Calculated properties

1. the aqueous oxidation of the Si-H bond of SiH2(GeH3)-H (a cluster model of SiGe) by peracetic acid, 3 further explicit waters, etchant at 1 mol/L, multistep oxidation: PBE0-D3(BJ)/SMD//B3LYP-D4 (remark: this method missed its lab check) free energy of activation ΔG_act (25 °C, max. rise from reactants or any prior minimum) 115.8 kJ/mol, log₁₀(k_TST/s⁻¹) per bond (25 °C, [etchant] = 1 M) -7.5
2. model native oxide of Mo: a-MoO3, 4.1 OH nm⁻², reaction aniline → C6H7N(H)* (in which the surface's O-H bond parts, with what it took from the surface in brackets), surface cell area 1.46 nm², p = 10 Pa: transition-state theory on r²SCAN+rVV10 (remark: this method missed its lab check on sticking probabilities; an electron probably moves on adsorption; no saddle was found; one patch of a glass that a learned potential made; the adsorbed molecule is an ion) log10 of the forward rate per site in s⁻¹ at 250 °C, ignoring the reverse reaction 4.4
3. amorphous In-Zn-O with In:Zn = 2:1, In atom (bonded to 7 O; to 6 O without the defect; 3.93 Å from the defect) at an O vacancy holding two H (charge 0; as two H on metals; the missing O was bonded to 4 In; nearest metals In at 2.1 Å, In at 2.2 Å, In at 2.7 Å, In at 3.0 Å and In at 3.5 Å): DFT (r2SCAN) (remark: such values missed their lab check, which had only other elements; a learned potential made the glass; the structure isn't a minimum in HSE06) ¹¹⁵In NQCC (C_Q) -171 MHz, asymmetry η_Q of the quadrupole coupling tensor 0.09
4. Br⁻ production by DEA to gas-phase GeBr3 with GeBr2 as the neutral fragment: ωB97M-V//ωB97X-D3(BJ) (remark: not checked against measurements) thermodynamic threshold (T = 0 K) -1.85 eV